Calculations on a neutral vacancy on the tellurium sublattice in ErPm<sub>2</sub>Tl<sub>3</sub>Te<sub>6</sub> (C2/m, #12) (8j site at (0.23, 0.34, 0.72), Te-rich conditions) with r²SCAN+rVV10 yield a defect formation energy of 3.92 eV. With r2SCAN meta-GGA, we obtain for the (100) facet of diruthenium phosphide (Ru<sub>2</sub>P) (Pnma, #62) (a half layer of P termination above Ru) an outer atoms move out from slab middle (P) of -0.30 Å. With r²SCAN with HSE06 band edges, we obtain for Pb on Bi's site in kyawthuite (BiSbO4) (C2/c) an emission width at 300 K (electron capture at charge 0) of 0.50 eV. With r2SCAN meta-GGA, we obtain for a random alloy of Ga0.255Al0.745As (F-43m) an energy of formation of -0.58 eV per atom. With r2SCAN meta-GGA, we obtain for a random alloy of Gd0.667Y2.333GaO6 (Cmc21) a mean nearest neighbour distances (Gd–O) of 2.38 Å and a mean nearest neighbour distances (Y–O) of 2.36 Å. With HSE06 hybrid DFT, we obtain for the (102) facet of MnBaPF (P4/nmm, #129) (MnF termination above Ba, from the bulk band edges) an ionization potential of 3.63 eV. Calculations on antisite fluorine on the oxygen sublattice in K<sub>3</sub>SeO<sub>4</sub>F (I4/mcm, #140) (at the chemical potential limit most favorable to the defect) with r²SCAN with HSE06 band edges yield a formation energy with Fermi level in mid gap of 1.44 eV. Calculations on platinum interstitial migration in zincblende boron arsenide (neutral) with HSE06 hybrid DFT (remark: r2SCAN's value in the smaller cell, where this and the later corrections are taken, differs from the larger cell's by 0.21 eV; this method missed its lab check) yield a migration barrier (in all three dimensions) of 1.12 eV.